Relaxed structures from a DFT study of EtSH adsorbed on Pt(111), with a quarter layer of O in fcc hollows (2×2)

They can include metastable forms and reference structures, such as a clean host or a free molecule. Learned potentials proposed many of the starting structures, and made any amorphous part.

A slab (C2H6O4Pt64S), relaxed in r2SCAN+rVV10 with the first 32 atoms held:
77
Lattice="11.1024 0 0 -5.5512 9.615 0 0 0 29" pbc="T T F"
Pt 0 1.603 5
Pt 2.776 1.603 5
Pt 5.551 1.603 5
Pt 8.327 1.603 5
Pt -1.388 4.006 5
Pt 1.388 4.006 5
Pt 4.163 4.006 5
Pt 6.939 4.006 5
Pt -2.776 6.41 5
Pt 0 6.41 5
Pt 2.776 6.41 5
Pt 5.551 6.41 5
Pt -4.163 8.814 5
Pt -1.388 8.814 5
Pt 1.388 8.814 5
Pt 4.163 8.814 5
Pt 1.388 0.801 7.266
Pt 4.163 0.801 7.266
Pt 6.939 0.801 7.266
Pt 9.715 0.801 7.266
Pt 0 3.205 7.266
Pt 2.776 3.205 7.266
Pt 5.551 3.205 7.266
Pt 8.327 3.205 7.266
Pt -1.388 5.609 7.266
Pt 1.388 5.609 7.266
Pt 4.163 5.609 7.266
Pt 6.939 5.609 7.266
Pt -2.776 8.012 7.266
Pt 0 8.012 7.266
Pt 2.776 8.012 7.266
Pt 5.551 8.012 7.266
Pt -1.349 2.407 9.539
Pt 4.201 2.376 9.498
Pt -2.732 4.779 9.535
Pt 0.022 4.776 9.526
Pt 2.801 4.786 9.499
Pt 5.595 4.784 9.492
Pt -4.129 7.184 9.487
Pt 1.425 7.179 9.486
Pt -5.527 9.603 9.499
Pt -2.737 9.595 9.497
Pt 0.031 9.597 9.505
Pt 2.821 9.599 9.488
Pt 1.43 2.376 9.623
Pt 6.976 2.377 9.623
Pt -1.349 7.194 9.619
Pt 4.201 7.182 9.615
Pt 4.218 3.967 11.734
Pt -4.112 8.781 11.73
Pt 1.444 8.775 11.726
Pt 8.322 1.575 11.833
Pt 1.453 3.918 11.844
Pt -2.696 6.43 11.834
Pt 0.011 6.426 11.826
Pt 5.55 6.402 11.841
Pt 4.212 8.706 11.85
Pt 0.107 1.581 11.859
Pt 2.783 1.595 11.854
Pt 5.646 1.597 11.87
Pt 6.968 3.918 11.86
Pt -1.336 3.963 11.911
Pt 2.879 6.406 11.855
Pt -1.342 8.734 11.865
O 9.768 0.737 12.997
O 4.215 0.767 13.018
O 1.443 5.58 13.006
O 6.985 5.583 13
S -1.317 4.333 14.19
H 7.681 2.22 14.431
H 0.01 4.498 14.392
H -0.929 2.022 14.778
C -1.502 2.831 15.226
C 8.137 2.478 15.39
H 7.571 3.302 15.828
H 8.049 1.607 16.042
H -1.048 3.119 16.177

A slab (C2H6O4Pt64S), relaxed in r2SCAN+rVV10 with the first 32 atoms held:
77
Lattice="11.1024 0 0 -5.5512 9.615 0 0 0 29" pbc="T T F"
Pt 0 1.603 5
Pt 2.776 1.603 5
Pt 5.551 1.603 5
Pt 8.327 1.603 5
Pt -1.388 4.006 5
Pt 1.388 4.006 5
Pt 4.163 4.006 5
Pt 6.939 4.006 5
Pt -2.776 6.41 5
Pt 0 6.41 5
Pt 2.776 6.41 5
Pt 5.551 6.41 5
Pt -4.163 8.814 5
Pt -1.388 8.814 5
Pt 1.388 8.814 5
Pt 4.163 8.814 5
Pt 1.388 0.801 7.266
Pt 4.163 0.801 7.266
Pt 6.939 0.801 7.266
Pt 9.715 0.801 7.266
Pt 0 3.205 7.266
Pt 2.776 3.205 7.266
Pt 5.551 3.205 7.266
Pt 8.327 3.205 7.266
Pt -1.388 5.609 7.266
Pt 1.388 5.609 7.266
Pt 4.163 5.609 7.266
Pt 6.939 5.609 7.266
Pt -2.776 8.012 7.266
Pt 0 8.012 7.266
Pt 2.776 8.012 7.266
Pt 5.551 8.012 7.266
Pt -1.353 2.373 9.49
Pt 4.204 2.374 9.492
Pt -2.746 4.789 9.506
Pt 0.043 4.789 9.487
Pt 2.803 4.791 9.498
Pt 5.591 4.787 9.498
Pt -4.126 7.187 9.498
Pt 1.427 7.207 9.525
Pt -5.526 9.6 9.499
Pt -2.734 9.598 9.488
Pt 0.05 9.589 9.538
Pt 2.799 9.584 9.528
Pt 1.427 2.383 9.619
Pt 6.978 2.385 9.624
Pt -1.353 7.185 9.62
Pt 4.208 7.186 9.623
Pt -1.331 3.974 11.73
Pt 4.219 3.974 11.733
Pt -4.11 8.783 11.731
Pt 2.773 1.605 11.841
Pt 8.343 1.62 11.834
Pt -0.005 6.387 11.824
Pt 2.883 6.389 11.842
Pt -1.362 8.735 11.835
Pt 0.104 1.608 11.861
Pt 5.641 1.623 11.862
Pt 1.436 3.915 11.861
Pt 6.989 3.927 11.87
Pt -2.682 6.41 11.869
Pt 5.561 6.405 11.852
Pt 4.233 8.732 11.85
Pt 1.436 8.777 11.895
O 4.205 0.776 13.006
O 9.775 0.776 13.002
O 1.44 5.573 13.009
O 6.992 5.581 13.019
S 1.598 8.824 14.191
H 2.338 7.714 14.412
H -0.225 7.284 14.489
H -0.663 8.966 14.824
C 0.084 8.193 15.007
C 0.347 7.97 16.483
H 1.105 7.201 16.64
H -0.575 7.633 16.96
H 0.673 8.886 16.976

A slab (C2H6O4Pt64S), relaxed in r2SCAN+rVV10 with the first 32 atoms held:
77
Lattice="11.1024 0 0 -5.5512 9.615 0 0 0 29" pbc="T T F"
Pt 0 1.603 5
Pt 2.776 1.603 5
Pt 5.551 1.603 5
Pt 8.327 1.603 5
Pt -1.388 4.006 5
Pt 1.388 4.006 5
Pt 4.163 4.006 5
Pt 6.939 4.006 5
Pt -2.776 6.41 5
Pt 0 6.41 5
Pt 2.776 6.41 5
Pt 5.551 6.41 5
Pt -4.163 8.814 5
Pt -1.388 8.814 5
Pt 1.388 8.814 5
Pt 4.163 8.814 5
Pt 1.388 0.801 7.266
Pt 4.163 0.801 7.266
Pt 6.939 0.801 7.266
Pt 9.715 0.801 7.266
Pt 0 3.205 7.266
Pt 2.776 3.205 7.266
Pt 5.551 3.205 7.266
Pt 8.327 3.205 7.266
Pt -1.388 5.609 7.266
Pt 1.388 5.609 7.266
Pt 4.163 5.609 7.266
Pt 6.939 5.609 7.266
Pt -2.776 8.012 7.266
Pt 0 8.012 7.266
Pt 2.776 8.012 7.266
Pt 5.551 8.012 7.266
Pt -1.351 2.372 9.489
Pt 4.2 2.377 9.489
Pt -2.745 4.79 9.506
Pt 0.045 4.789 9.486
Pt 2.802 4.797 9.501
Pt 5.591 4.788 9.498
Pt -4.126 7.186 9.499
Pt 1.429 7.211 9.532
Pt -5.525 9.597 9.5
Pt -2.734 9.596 9.489
Pt 0.046 9.589 9.531
Pt 2.799 9.584 9.528
Pt 1.428 2.38 9.618
Pt 6.98 2.386 9.622
Pt -1.353 7.185 9.621
Pt 4.207 7.185 9.625
Pt -1.33 3.971 11.728
Pt 4.218 3.975 11.732
Pt -4.107 8.78 11.734
Pt 2.775 1.601 11.845
Pt 5.636 1.624 11.84
Pt 8.342 1.619 11.837
Pt -0.003 6.384 11.821
Pt -1.36 8.732 11.841
Pt 4.233 8.732 11.848
Pt 0.105 1.605 11.859
Pt 1.438 3.91 11.856
Pt 6.988 3.928 11.868
Pt -2.68 6.407 11.869
Pt 2.884 6.394 11.863
Pt 5.56 6.406 11.853
Pt 1.433 8.78 11.896
O 4.213 0.773 13.009
O 9.776 0.775 13.002
O 1.44 5.562 13.005
O 6.993 5.579 13.019
S 1.539 8.917 14.193
H 6.418 0.458 14.397
H -0.652 7.977 14.494
H 0.656 6.832 14.832
C 0.3 7.846 15.012
C 0.219 8.187 16.486
H -0.129 9.21 16.641
H -0.494 7.515 16.967
H 1.184 8.07 16.979

A slab (C2H6O4Pt64S), relaxed in r2SCAN+rVV10 with the first 32 atoms held:
77
Lattice="11.1024 0 0 -5.5512 9.615 0 0 0 29" pbc="T T F"
Pt 0 1.603 5
Pt 2.776 1.603 5
Pt 5.551 1.603 5
Pt 8.327 1.603 5
Pt -1.388 4.006 5
Pt 1.388 4.006 5
Pt 4.163 4.006 5
Pt 6.939 4.006 5
Pt -2.776 6.41 5
Pt 0 6.41 5
Pt 2.776 6.41 5
Pt 5.551 6.41 5
Pt -4.163 8.814 5
Pt -1.388 8.814 5
Pt 1.388 8.814 5
Pt 4.163 8.814 5
Pt 1.388 0.801 7.266
Pt 4.163 0.801 7.266
Pt 6.939 0.801 7.266
Pt 9.715 0.801 7.266
Pt 0 3.205 7.266
Pt 2.776 3.205 7.266
Pt 5.551 3.205 7.266
Pt 8.327 3.205 7.266
Pt -1.388 5.609 7.266
Pt 1.388 5.609 7.266
Pt 4.163 5.609 7.266
Pt 6.939 5.609 7.266
Pt -2.776 8.012 7.266
Pt 0 8.012 7.266
Pt 2.776 8.012 7.266
Pt 5.551 8.012 7.266
Pt -1.353 2.404 9.534
Pt 4.201 2.378 9.498
Pt -2.73 4.78 9.537
Pt 0.024 4.777 9.523
Pt 2.803 4.791 9.498
Pt 5.595 4.786 9.491
Pt -4.127 7.181 9.49
Pt 1.425 7.183 9.488
Pt -5.526 9.599 9.496
Pt -2.737 9.595 9.498
Pt 0.03 9.598 9.506
Pt 2.82 9.602 9.492
Pt 1.431 2.378 9.62
Pt 6.976 2.377 9.626
Pt -1.35 7.194 9.621
Pt 4.201 7.187 9.618
Pt 4.215 3.972 11.734
Pt -4.111 8.78 11.73
Pt 1.444 8.781 11.729
Pt 0.1 1.579 11.835
Pt 1.454 3.925 11.842
Pt 0.016 6.43 11.821
Pt 5.548 6.408 11.842
Pt 2.78 1.597 11.852
Pt 5.642 1.601 11.87
Pt 8.316 1.584 11.851
Pt 6.964 3.922 11.852
Pt -1.328 3.973 11.898
Pt -2.692 6.428 11.853
Pt 2.877 6.411 11.861
Pt -1.342 8.736 11.867
Pt 4.209 8.716 11.855
O 4.211 0.771 13.018
O 9.766 0.752 13.004
O 1.441 5.581 13.009
O 6.981 5.582 13.002
S -1.411 4.137 14.194
H -0.664 5.249 14.387
H 0.711 3.052 14.494
H -0.668 2.009 14.871
C -0.241 3 15.024
C -0.119 3.368 16.49
H 0.308 4.363 16.616
H 0.544 2.654 16.982
H -1.086 3.337 16.994

A slab (C2H6O4Pt64S), relaxed in r2SCAN+rVV10 with the first 32 atoms held:
77
Lattice="11.1024 0 0 -5.5512 9.615 0 0 0 29" pbc="T T F"
Pt 0 1.603 5
Pt 2.776 1.603 5
Pt 5.551 1.603 5
Pt 8.327 1.603 5
Pt -1.388 4.006 5
Pt 1.388 4.006 5
Pt 4.163 4.006 5
Pt 6.939 4.006 5
Pt -2.776 6.41 5
Pt 0 6.41 5
Pt 2.776 6.41 5
Pt 5.551 6.41 5
Pt -4.163 8.814 5
Pt -1.388 8.814 5
Pt 1.388 8.814 5
Pt 4.163 8.814 5
Pt 1.388 0.801 7.266
Pt 4.163 0.801 7.266
Pt 6.939 0.801 7.266
Pt 9.715 0.801 7.266
Pt 0 3.205 7.266
Pt 2.776 3.205 7.266
Pt 5.551 3.205 7.266
Pt 8.327 3.205 7.266
Pt -1.388 5.609 7.266
Pt 1.388 5.609 7.266
Pt 4.163 5.609 7.266
Pt 6.939 5.609 7.266
Pt -2.776 8.012 7.266
Pt 0 8.012 7.266
Pt 2.776 8.012 7.266
Pt 5.551 8.012 7.266
Pt 4.213 2.379 9.505
Pt -2.718 4.774 9.541
Pt 0.025 4.769 9.537
Pt 2.812 4.786 9.487
Pt 5.603 4.779 9.497
Pt -4.111 7.176 9.496
Pt 1.435 7.179 9.48
Pt -5.514 9.6 9.509
Pt -2.717 9.59 9.507
Pt 0.049 9.592 9.513
Pt 2.832 9.591 9.494
Pt 1.443 2.342 9.59
Pt -1.333 2.404 9.551
Pt 6.991 2.373 9.615
Pt -1.362 7.203 9.586
Pt 4.246 7.194 9.586
Pt -4.092 8.777 11.732
Pt 2.794 1.612 11.846
Pt 8.345 1.561 11.825
Pt 6.988 3.917 11.849
Pt 1.496 4.018 11.801
Pt 4.216 3.982 11.76
Pt 2.81 6.342 11.811
Pt -2.643 6.433 11.829
Pt 0.137 6.382 11.793
Pt 5.548 6.398 11.835
Pt 1.471 8.744 11.758
Pt 0.15 1.606 11.866
Pt 5.667 1.595 11.866
Pt -1.302 8.707 11.862
Pt 4.219 8.671 11.855
Pt -1.291 3.98 11.953
O 9.8 0.726 12.979
O 4.236 0.762 13.001
O 7.015 5.58 12.996
S -1.233 4.277 14.147
H 7.602 2.226 14.308
H -2.344 5.026 14.433
O -0.038 4.931 14.686
H -1.036 2.032 14.823
C -1.627 2.865 15.204
C 7.995 2.552 15.274
H 7.412 3.411 15.612
H 7.845 1.738 15.984
H -1.221 3.191 16.165

A slab (C2H6O4Pt64S), relaxed in rev-vdW-DF2 with the first 32 atoms held:
77
Lattice="11.1835 0 0 -5.5917 9.6852 0 0 0 29.2117" pbc="T T F"
Pt 0 1.615 5.037
Pt 2.796 1.615 5.037
Pt 5.591 1.615 5.037
Pt 8.388 1.615 5.037
Pt -1.398 4.035 5.037
Pt 1.398 4.035 5.037
Pt 4.193 4.035 5.037
Pt 6.99 4.035 5.037
Pt -2.796 6.457 5.037
Pt 0 6.457 5.037
Pt 2.796 6.457 5.037
Pt 5.592 6.457 5.037
Pt -4.193 8.878 5.037
Pt -1.398 8.878 5.037
Pt 1.398 8.878 5.037
Pt 4.193 8.878 5.037
Pt 1.398 0.807 7.319
Pt 4.193 0.807 7.319
Pt 6.99 0.807 7.319
Pt 9.786 0.807 7.319
Pt 0 3.228 7.319
Pt 2.796 3.228 7.319
Pt 5.592 3.228 7.319
Pt 8.388 3.228 7.319
Pt -1.398 5.65 7.319
Pt 1.398 5.65 7.319
Pt 4.193 5.65 7.319
Pt 6.99 5.65 7.319
Pt -2.796 8.07 7.319
Pt 0 8.07 7.319
Pt 2.796 8.07 7.319
Pt 5.592 8.07 7.319
Pt -1.367 2.427 9.604
Pt 4.224 2.398 9.566
Pt -2.759 4.818 9.6
Pt 0.016 4.816 9.591
Pt 2.815 4.826 9.567
Pt 5.628 4.824 9.559
Pt -4.167 7.24 9.555
Pt 1.428 7.236 9.555
Pt -5.575 9.676 9.566
Pt -2.764 9.669 9.565
Pt 0.024 9.671 9.573
Pt 2.834 9.673 9.556
Pt 1.432 2.398 9.689
Pt 7.018 2.399 9.69
Pt 4.224 7.24 9.686
Pt -1.367 7.251 9.686
Pt 4.237 4.002 11.814
Pt 1.445 8.845 11.807
Pt -4.152 8.851 11.811
Pt 0.096 1.597 11.935
Pt 2.794 1.611 11.936
Pt 5.676 1.614 11.949
Pt 8.374 1.592 11.914
Pt 1.453 3.954 11.922
Pt 7.009 3.955 11.935
Pt -2.726 6.48 11.913
Pt 0.002 6.477 11.907
Pt 2.888 6.457 11.938
Pt 5.582 6.454 11.926
Pt -1.361 8.804 11.946
Pt 4.233 8.778 11.933
Pt -1.356 3.996 11.989
O 4.237 0.778 13.114
O 9.831 0.75 13.094
O 1.443 5.623 13.103
O 7.029 5.627 13.097
S -1.332 4.374 14.294
H 0.011 4.493 14.492
H 7.66 2.341 14.563
H -1.022 2.035 14.881
C -1.562 2.871 15.341
C 8.144 2.574 15.524
H 7.612 3.42 15.982
H 8.029 1.694 16.174
H -1.08 3.142 16.292

A slab (C2H6O4Pt64S), relaxed in vdW-DF2 with the first 32 atoms held:
77
Lattice="11.6431 0 0 -5.8215 10.0832 0 0 0 30.4123" pbc="T T F"
Pt 0 1.681 5.244
Pt 2.911 1.681 5.244
Pt 5.821 1.681 5.244
Pt 8.732 1.681 5.244
Pt -1.456 4.201 5.244
Pt 1.456 4.201 5.244
Pt 4.366 4.201 5.244
Pt 7.277 4.201 5.244
Pt -2.911 6.722 5.244
Pt 0 6.722 5.244
Pt 2.911 6.722 5.244
Pt 5.821 6.722 5.244
Pt -4.366 9.243 5.244
Pt -1.456 9.243 5.244
Pt 1.456 9.243 5.244
Pt 4.366 9.243 5.244
Pt 1.456 0.84 7.62
Pt 4.366 0.84 7.62
Pt 7.277 0.84 7.62
Pt 10.188 0.84 7.62
Pt 0 3.361 7.62
Pt 2.911 3.361 7.62
Pt 5.821 3.361 7.62
Pt 8.732 3.361 7.62
Pt -1.456 5.882 7.62
Pt 1.456 5.882 7.62
Pt 4.366 5.882 7.62
Pt 7.277 5.882 7.62
Pt -2.911 8.402 7.62
Pt 0 8.402 7.62
Pt 2.911 8.402 7.62
Pt 5.821 8.402 7.62
Pt 5.872 5.019 9.95
Pt -4.334 7.526 9.944
Pt 1.495 7.521 9.943
Pt 2.963 10.068 9.944
Pt -1.415 2.53 10.009
Pt 4.405 2.49 9.956
Pt -2.863 5.009 10.002
Pt 0.019 5.006 9.991
Pt 2.933 5.022 9.96
Pt -5.805 10.072 9.959
Pt -2.872 10.062 9.955
Pt 0.03 10.064 9.966
Pt 1.504 2.487 10.078
Pt 7.314 2.488 10.077
Pt -1.415 7.546 10.071
Pt 4.406 7.528 10.078
Pt 4.432 4.156 12.291
Pt -4.313 9.2 12.285
Pt 1.524 9.192 12.281
Pt 8.697 1.655 12.424
Pt 1.534 4.068 12.436
Pt -2.796 6.756 12.419
Pt -0.015 6.752 12.412
Pt 0.154 1.661 12.455
Pt 2.897 1.685 12.462
Pt 5.953 1.682 12.474
Pt -1.392 4.131 12.503
Pt 7.312 4.065 12.453
Pt 3.051 6.727 12.475
Pt 5.79 6.723 12.46
Pt -1.405 9.122 12.467
Pt 4.419 9.086 12.467
O 10.249 0.775 13.524
O 1.504 5.839 13.531
O 7.34 5.842 13.523
O 4.427 0.797 13.556
S -1.377 4.494 14.93
H -0.042 4.644 15.11
H 8.089 2.406 15.262
H -1.04 2.115 15.419
C -1.548 2.919 15.945
C 8.619 2.603 16.196
H 8.115 3.42 16.716
H 8.55 1.704 16.813
H -1.02 3.146 16.873
